First-principles data

With PBEsol, we obtain for rhombohedral ZnMgO$_{2}$ (R$\bar{3}$m, rhombohedral) a lowest q = 0 optical phonon frequency ν$_{opt}$ (minus sign if imaginary) of 166.6 cm^-1 and a mean electronic dielectric constant ε$_{∞}$ of 4.030. Calculations on rhombohedral Ge$_{3}$Si (R3m, rhombohedral) (+1.2% (11$\bar{2}$0) biaxial strain) with GW (G0W0@PBE) yield a theoretical bandgap energy of 0.71 eV. With r2SCAN, we obtain for 4H diamond (C) an elastic stiffness coefficient c$_{33}$ of 1298 GPa, an elastic stiffness coefficient c$_{44}$ of 504.4 GPa, a Poisson's ratio from the Hill-averaged bulk and shear moduli of 0.066, an empirically estimated Vickers hardness of 83.35 GPa, a polycrystalline longitudinal sound velocity of 18.36 km/s and a polycrystalline shear wave velocity of 12.51 km/s. Experimentally, C (cubic, Fd-3m) has a transverse speed of sound of 12.31 km/s (298 K, quasi-isotropic). Experimentally, C (diamond, Fd-3m) has a Poisson's ratio of 0.07 (indenter), a Knoop hardness of 7000 kgf/mm² (298 K) and a longitudinal speed of sound of 18000 m/s, or 18 km/s. Calculations on monoclinic Ag$_{2}$Li (P2/m, monoclinic) (+0.5% strain applied along the [010] axis) with SevenNet-l3i5 (machine-learned potential) (remark: without LO-TO splitting) yield a highest-frequency Γ mode without LO–TO splitting of 353 cm^-1. Calculations on Nb2Cr2CN (P4mm) (+3% uniaxial strain along [100], other dimensions held) with PBEsol yield a ⟨d$_{NN}$⟩ of 2.048 angstrom, a d$_{min}$(N–first shell) of 1.969 angstrom and a largest N–ligand distance in the first coordination shell of 2.246 angstrom. Calculations on W6Ir5Pt (Pmm2) (at 5 GPa) with r2SCAN yield a mean atomic volume of 14.8 Å^3/atom. Calculations on tetragonal TiHfN$_{2}$ (P4/mmm, tetragonal) with PET-OMAD-S (machine-learned potential) yield a formation energy from the elements of -1.92 eV/atom. Calculations on tetragonal CuRuWTi (P4mm, tetragonal) (same cell size and shape as TiWAgCu) with LAK yield a mean density of states in a window of roughly ±0.2 eV centred on E$_{F}$ of 0.567 states/eV per atom and an avg. Fermi velocity v$_{F}$ of 3.590 10⁵ m/s. With PBEsol, we obtain for trigonal Zn$_{3}$MgSe$_{4}$ (P3m1, trigonal) an electron effective mass of 0.11 m₀. Calculations on monoclinic Li$_{6}$S$_{2}$HI (C2, monoclinic) with optB88-vdW (remark: doubtful: it includes the strain energy of another functional's geometry) yield a formation energy from the elements of -1.21 eV/atom. With MACE-MPA-0+D3(BJ) (machine-learned potential), we obtain for hexagonal ZnTe (P6$_{3}$mc, hexagonal) a shear modulus (VRH average) of 19.57 GPa, a Young's modulus (Voigt–Reuss–Hill average) of 52.14 GPa, an elastic stiffness coefficient c$_{11}$ of 79.45 GPa, an elastic stiffness coefficient c$_{12}$ of 43.03 GPa, an elastic stiffness coefficient c$_{13}$ of 30.86 GPa and an elastic stiffness coefficient c$_{33}$ of 97.53 GPa. When ZnTe (F-43m) is measured, the shear modulus is 23.5 GPa and the Young's modulus is 61.3 GPa (bulk sample, nanoindentation). With SevenNet-0 (machine-learned potential), we obtain for Sr3ZrOsO7 (I4mm) a B$_{0}$ of 131 GPa.